Calculated properties

Calculations on β-Ga2O3 (C2/m) with Ta on 8.33% of the Ga sites (3.2×10²¹ cm⁻³) (periodic array of neutral dopants, site beside 6 O, at the undoped r2SCAN lattice, site symmetry m, no spin-orbit coupling) with DFT-r2SCAN (remark: not checked against measurements; dopant states pin the Fermi level, so the carrier count is an estimate) yield a mean energy of the minority-spin Ta d level in the conduction band (above the valence band edge) of 5.66 eV, a bottom of the minority-spin Ta d level in the conduction band (above the valence band edge) of 5.28 eV, a top of the minority-spin Ta d level in the conduction band (above the valence band edge) of 6.17 eV, a filling of the minority-spin Ta d level in the conduction band of 0.0 % and a share on Ta of the minority-spin Ta d level in the conduction band of 68 %. With DFT-HSE06, we obtain for the C_N defect in sinoite (disilicon dinitride oxide) (net magnetization 1 μB (q = 0), 0 μB (q = -1)) (remark: such values missed their lab check) a relaxation energy (charge 0, from the geometry of charge -1) of 0.96 eV, a Huang Rhys factor (charge 0, from the geometry of charge -1) of 13, an effective phonon energy (charge 0, along the 0/-1 configuration coordinate) of 64 meV, a relaxation energy (charge -1, from the geometry of charge 0) of 0.98 eV, a Huang Rhys factor (charge -1, from the geometry of charge 0) of 13 and an effective phonon energy (charge -1, along the 0/-1 configuration coordinate) of 67 meV. With PBEsol on r²SCAN geometries, we obtain for an extra Na atom in amorphous W39Si23N38 (relaxed from the largest voids, mean over sites) (remark: the same calculation in r2SCAN missed its lab check; a learned potential made the glass; the glass settled further at some sites; single hops understate the barrier to diffusion) a barrier of the easiest single hop of 2.35 eV and a solution energy at the easiest hop's saddle (against bulk Na) of 1.91 eV. Calculations on the Ru_i defect in ordered In0.25Al0.75P (P-43m, #215) (alloy with an ordered atomic arrangement) with DFT-r2SCAN (remark: the spin is unsure; a lower state may be missing) yield a unpaired electrons (charge +2) of 0.0, a unpaired electrons (charge +1) of 1, a unpaired electrons (charge 0) of 2, a unpaired electrons (charge -1) of 1, a unpaired electrons (charge -2) of 0.0 and a local moment on the Ru atom (charge +1, in its PAW sphere) of 0.72 μB.